Simulation summary

bare (001) face of TiSi2 in the C54 structure (Strukturbericht notation), reaction Ru(tmm)(CO)3 → Ru(tmm)(CO)2* + CO* (Ru(tmm)(CO)3 = tricarbonyl(trimethylenemethane)ruthenium) at a full inhibitor layer of butylphosphonic acid (bound by BuPO3H2 → PC4H10O3* + H*; 3.8 per nm²), less one molecule per cell,, cell footprint 1.57 nm², gas pressure set to 10 Pa by transition-state theory on r2SCAN+rVV10 (remark: not checked against measurements; a surface atom is drawn up, over an unknown barrier; from a constrained structure, not a true saddle; the slab has a lower form; with estimated vibrations) -> base-10 logarithm of the Arrhenius A factor for reaction from the adsorbed precursor state in s⁻¹ at 250 °C 11.4, decadic logarithm of the rate coefficient in s⁻¹ for reaction out of the adsorbed state at 250 °C -4.5
amorphous InGaZnO4 of low density (5.24 g/cm³), O atom (bonded to 1 In and 2 Ga; 3.22 Å from the defect) at an O vacancy (charge 0; the missing O was bonded to 1 Ga and 3 Zn; nearest metals Ga at 1.6 Å, Zn at 1.7 Å, Zn at 2.5 Å, Zn at 2.6 Å and Zn at 3.7 Å) by HSE06 on r2SCAN geometries (remark: such values missed their lab check; a learned potential made the glass) -> C_Q(¹⁷O) 5.40 MHz
aqueous cleavage of the Si-H bond of Si(SiH3)(PH2)(OH)-H (a cluster model of silicon with phosphorus) by OH⁻, explicit solvation by 3 further H2O, 1 mol dm⁻³ etchant, by an associative mechanism by PBE0-D3(BJ)/SMD//B3LYP-D4 (remark: this method missed its lab check) -> ΔG‡ at 25 °C (maximum rise in G from the reactants or any prior minimum) 58.9 kJ mol⁻¹, lg(k/s⁻¹) per bond from Eyring theory at 25 °C and c(etchant) = 1 mol/L 2.5
the gas-phase dissociative electron attachment e⁻ + GaPhCl2 → GaPhCl + Cl⁻ by ωB97M-V//ωB97X-D3(BJ) (remark: not checked against measurements) -> thermodynamic energy threshold E_thr at 0 K 0.83 eV
amorphous HfO2 with 6.7 OH/nm², reaction O-H* + SiMe3Cl → O-SiMe3* + HCl (SiMe3Cl = chlorotrimethylsilane), cell footprint 1.19 nm², gas pressure set to 10 Pa by transition-state theory on optB88-vdW//r2SCAN+rVV10 (remark: r2SCAN+rVV10 missed its lab check on sticking probabilities; a lower path may exist; one patch of a glass that a learned potential made; the adsorbed product is no minimum) -> log₁₀ of the net reaction rate per surface site (s⁻¹) at 150 °C, side reactions ignored -1.6, log₁₀ of the net reaction rate per surface site (s⁻¹) at 250 °C, side reactions ignored -1.3, log₁₀ of the net reaction rate per surface site (s⁻¹) at 350 °C, side reactions ignored -1.1, log₁₀ of the net reaction rate per surface site (s⁻¹) at 450 °C, side reactions ignored -1.0
gaseous CH2CHCHCH by ωB97M-V//ωB97X-D3(BJ) (remark: not checked against measurements) -> adiabatic ionization energy (rearranged cation) 6.84 eV
elemental silicon, substitutional Zn atom complexed with an interstitial C atom, charge -1, spin 1/2, about C2v symmetry, nucleus: Si with 4 Si at 2.36 to 2.37 Å, 4.99 Å from the atom with the most spin, mean of 4 alike by DFT-HSE06 (remark: a lower, rearranged state exists) -> N↑ − N↓ in the atom's Voronoi cell 0.002 electrons, s-orbital spin population in the atom's PAW sphere 0.001 electrons
low quartz (silicon(IV) oxide), Si-site As, global-minimum configuration found for each charge state by DFT-r2SCAN (remark: not checked against measurements) -> lowest eigenvalue of the elastic dipole tensor in charge state +1, with the Fermi level at the VBM (positive for lattice expansion) -2.5 eV, intermediate principal value of the force dipole tensor (elastic dipole, positive for dilation of the crystal) in the +1 charge state, E_F at the valence band top -1.6 eV, elastic dipole tensor, max. principal value (q = +1, E_F at VBM, > 0 for expansion) -0.3 eV
hydroxylated (0001) slab of wurtzite ZnO (bridging OH: 5.6 nm⁻²), C atom (in C6H6N; bonded to N and 2 C) of the adsorbed product of the step OH* + aniline → NHPh* + H2O, θ = 0.92 nm⁻² by r2SCAN ΔSCF on r2SCAN+rVV10 geometries (remark: the slab has an unscreened polarization field; the slab's own field lowers the top's lines by roughly 0.2 eV against the substrate's; the product may have lower forms) -> C 1s binding energy (referenced to the vacuum level of the adsorbate-free surface, calibrated to one measured line) 288.80 eV
clean Ir(111) surface after uptake of 7.9 I atoms/nm², reaction I(g) → I(surface), periodic surface cell, 0.76 nm² in area by r2SCAN+rVV10 (remark: this method missed its lab check) -> integral reaction energy at this coverage, averaged from zero coverage -2.55 eV
Rh(acac) adsorbed on Rh(111), acac: acetylacetonate by rev-vdW-DF2 -> shortest Rh-Rh bond length at the adsorbate/surface interface 2.52 angstrom, nearest surface Rh distance from adsorbate C 2.25 angstrom, length of the longest C-C bond within the adsorbed species 1.50 angstrom, adsorbate Rh–O bond length 2.09 angstrom, adsorbate C–O bond length 1.26 angstrom
bare Mo(110) slab, reaction MoO2Cl2 → MoO2Cl* + Cl* at a full inhibitor layer of butylamine (bound by BuNH2 → C4H10N* + ½ H2; 5.9 per nm²), 1.54 nm² of surface per supercell by rev-vdW-DF2//r2SCAN+rVV10 (remark: not checked against measurements; the inhibitors move aside, over an unknown barrier) -> adsorbed-product state energy with respect to the isolated reactants -2.33 eV
step WO(OH)Cl2* + H* → WOCl2* + H2O* on the Si-terminated (112) facet of the tetragonal phase of WSi2 by optB88-vdW//rev-vdW-DF2 (remark: the same calculation in rev-vdW-DF2 missed its lab check; the surface itself rearranges; the saddle is only one stage's, and another may be higher; DFT didn't follow the whole path) -> reaction barrier referenced to the separately adsorbed reactants 2.14 eV
gaseous InCl(NMe2)2 by PBE0-D3(BJ) (remark: a structure keeps a stray imaginary mode) -> central-atom-to-ligand In-Cl distance 2.338 angstrom, central-atom-to-ligand In-N distance 1.996 angstrom, intrinsic atomic orbital charge on the central In 1.04 e, net Bader charge on the In center 1.61 e
reaction AlH3(N(CH3)3)* → AlH3* + N(CH3)3* on Al/Sc-terminated Al3Sc(111) precovered with 10.3 Sc per nm², slab area 1.16 × 10⁻¹⁴ cm² per cell by harmonic transition-state theory on r2SCAN+rVV10//rev-vdW-DF2 (remark: the same calculation in rev-vdW-DF2 missed its lab check on clean surfaces' barriers; may include the slab's own magnetism; may be too fast, as any rise to the separated fragments isn't counted; further bonds break past the saddle) -> log10 of the probability of reaction per surface impingement from the gas at 300 °C 0.0
bare Cu(111), reaction [C5H7O2]* + MoO2Cl2 → Cl* + [C5H7O2]MoO2Cl* at a full inhibitor layer of acetylacetone (enol) (bound by Hacac → C5H7O2* + ½ H2; 2.7 per nm²), 1.48 nm² cell, gas at 10 Pa by transition-state theory on r2SCAN+rVV10 (remark: not checked against measurements; the adsorbed precursor is ionized, so this holds only at about one per cell; the product can fall back, so it assumes a further step that takes 1 s; with estimated vibrations) -> log₁₀ of the net reaction rate per surface site (s⁻¹) at 250 °C, side reactions ignored -0.1, log₁₀ of the net reaction rate per surface site (s⁻¹) at 400 °C, side reactions ignored -3.0, log₁₀ of the net reaction rate per surface site (s⁻¹) at 550 °C, side reactions ignored -4.7
ionizing electron–WCl5(NH2) collision in the gas phase that yields the WCl5 cation, a neutral NH2 fragment and 2 free electrons by r2SCAN-D4//ωB97X-D3(BJ) (remark: not checked against measurements) -> thermodynamic energy threshold E_thr at 0 K 10.72 eV
gas-phase ligand exchange SiH3N(CH3)2 + Al(CH3)3 → SiH3CH3 + Al(N(CH3)2)(CH3)2 by PW6B95-D3(BJ)//ωB97X-D3(BJ) (remark: not checked against measurements) -> ΔH_rxn at 298 K -49.8 kJ mol⁻¹
O at the Σ13 (31-40) symmetric tilt grain boundary about [0001] in hcp Ru, Γ = 1/0.83 atoms/nm² by DFT-PBEsol (remark: only its sign in r2SCAN was checked against measurements) -> solute-induced change in the work of separation per solute atom in the Rice-Wang model, solute staying where cleavage leaves it (negative = embrittling) -2.21 eV
hafnon (hafnium(IV) silicate), Hf-site Ga by DFT-r2SCAN -> nearest-neighbour Ga–O distance, charge state -3 2.29 angstrom, off-center displacement of Ga (charge state -3) 0.00 angstrom
wet-etch step in which aqueous OH⁻ and N(CH3)4⁺ together break the Si-O bond of the SiO2 model Si(OSiH3)F2-OSiH3, 3 extra explicit H2O, [preassociated etchant] = 1 M, associative alternative to the lowest-energy path found by r2SCAN-D4/SMD//B3LYP-D4 (remark: this method missed its lab check) -> ΔG‡ at 25 °C (maximum rise in G from the reactants or any prior minimum) 56.1 kJ mol⁻¹
amorphous In-Ga-Zn oxide (In:Ga:Zn = 1:2:1), O atom (neighbours In at 2.06 Å (which has 5 O), In at 2.06 Å (5 O), In at 2.11 Å (5 O)), defect-free, quenched sample 1, 1 eV broadening, energy scale calibrated to ZnO's measured peak by r2SCAN with half a core hole (remark: such values missed their lab check; a learned potential made the glass) -> O K-edge onset energy (σ = 0.25 Mb) 531.27 eV, spectral centroid E_c of the oxygen K-edge absorption in the range 528 to 548 eV 538.36 eV, location of the 1st of 4 maxima in the O K-edge absorption cross-section 532.9 eV, O K-edge absorption peak energy (2nd of 4 peaks) 537.0 eV, oxygen K-edge NEXAFS peak position (3rd peak out of 4) 539.2 eV, O K-edge XAS peak position (4th of 4 peaks) 541.0 eV
bare (010) β-Ga2O3, surface Ga atom (bonded to 4 O; 0.7 Å below the adsorbate-free surface's top heavy atom) beside reacted EtSH (split into C2H5S (on Ga) and H (on O)), θ = 0.73 nm⁻² by r2SCAN+rVV10 (remark: the surface is metastable, as it has a lower form; other products may be lower) -> shortest Ga–O bond length 1.80 angstrom, length of the longest gallium–oxygen bond 2.12 angstrom
fcc Ir(111) under a thin melt-quenched IrO2 layer, layer of 41 atoms per nm², mean of 2 samples, 102 Å² surface cell by r2SCAN + Boltzmann transport (remark: this method missed its lab check; a learned potential made the layer) -> diffuse scattering fraction 1 - p (0 for specular scattering) 0.822, surface-scattering contribution to the resistivity–thickness product per surface, thick-film limit 4.82 μΩ cm nm
slab model of the orthorhombic Pca21 ZrO2 (110) surface (free-standing, 8 cation layers), polar axis along c, 3 O per surface replaced by 2 F each, per 37 Å² cell by PBEsol on r2SCAN+rVV10 geometries (remark: not checked against measurements) -> polymorph energy of the bulk from which the slab was cut, measured from the monoclinic (P21/c) bulk 52.3 meV per cation
host O atom near the interface of a-Al2O3 on a-InGaZnO4, 2.0 Å into the amorphous Al2O3 from interface 2, total charge +1, reaction: O-H → H on another O, sought towards the channel's middle by HISS + transition-state theory with a kT/h prefactor (remark: one path at one site in one model; not checked against measurements) -> log₁₀ of the forward reaction rate (s⁻¹) including zero-point energy at 125 °C 8.7, log₁₀ of the forward reaction rate (s⁻¹) including zero-point energy at 400 °C 10.7
isolated neutral Ne–Cl atom pair, pair energy minus the sum of the isolated-atom energies, lowest state found by scalar-relativistic CCSD(T) (remark: not checked against measurements) -> interaction energy at a separation of 2.8 Å 0.017 eV
wet-etch step in which aqueous OH⁻ breaks the In-P bond of the InP cluster model InCl2(H2O)-PH2, hydrolytic pathway, 1 M etchant, 3 added explicit waters by r2SCAN-D4/SMD//B3LYP-D4 (remark: this method missed its lab check; the metal has fewer neighbors than in many solids, so may react far more easily than its film; the metal may hold too few waters; ωB97M-V's barriers on metals are below measured ones) -> ΔG‡ at 25 °C (maximum rise in G from the reactants or any prior minimum) 82.7 kJ mol⁻¹, lg(k/s⁻¹) per bond from Eyring theory at 25 °C and c(etchant) = 1 mol/L -1.7
(10-10) surface of AlN with one OH group bound to each outermost aluminum atom and one hydrogen atom to each outermost nitrogen atom, Si atom (in Cl3Si; bonded to 3 Cl, and to O of the surface) of reacted SiCl4 (split into Cl3Si (on O) and Cl (with no bond to the surface)), θ = 1.08 nm⁻² by r2SCAN ΔSCF on r2SCAN+rVV10 geometries (remark: its lab check passed, but had no case like this; the surface is metastable, as it has a lower form; other products may be lower) -> Si 2p3/2 binding energy (referenced to the vacuum level of the adsorbate-free surface, calibrated to one measured line) 107.80 eV
hexagonal lanthanum sesquioxide, La-site Zr, total spin moment of 1 μB in the 0 charge state and 0 μB in the -1 charge state by r2SCAN + one-dimensional multiphonon theory with HSE06 coupling (remark: such values missed their lab check badly, and real capture can be far faster) -> electron capture cross section by direct multiphonon emission at room temperature for the defect in charge state 0 2.2e-15 cm²
polar orthorhombic (Pca21) ZrO2 with La on 6.25% of the cation sites, Gd on 6.25% of the cation sites and compensating vacancies on 3.12% of the O sites, stress-free, one quasi-random Zr28La2Gd2O62 cell, single domain, axis 1 the long one and 3 along the polarization as counted from fluorite by DFT-PBEsol (remark: not checked against measurements; the polar phase is strongly distorted; uncertain, as one strain is very soft; functionals disagree widely) -> piezoelectric charge coefficient (d33) 3.1 pm/V
ferroelectric o-phase (Pca21) Hf0.5Zr0.5O2 (001) layer between two grounded Mo (110) contacts, 8 cation planes thick, ordered alloy, at +2% biaxial strain, bcc Mo strained to fit the film, abrupt single-domain model, polarization counted from cubic fluorite, planes counted from the interface that the polarization points away from by r2SCAN+rVV10 (remark: not checked against measurements) -> cation ⟨q_Bader⟩ in cation layer 7 2.66 e, cation ⟨q_Bader⟩ in cation layer 8 2.27 e